Crystal & Case & Functional & Remark & Result \\
\hline
gas-phase reaction NiCl2 + SiH4 → NiHCl + SiH3Cl & - & r2SCAN-D4//PBE0-D3(BJ) & not checked against measurements; the program warned about an electronic state & reaction enthalpy at 298 K 72.9 kJ mol⁻¹ \\
amorphous InGaZnO4 (cooled at 3 K/ps) & metal with a share of the trapped electrons at an O vacancy holding one H (charge -1; with two electrons trapped on metals) & r2SCAN ΔSCF & not checked against measurements; a learned potential made the glass; most sites may ionize in a larger cell; most sites are probably less stable than at charge +1 & 1σ spread of the Zn 2p core-level binding-energy shift over 6 sites where that atom is Zn 0.22 eV \\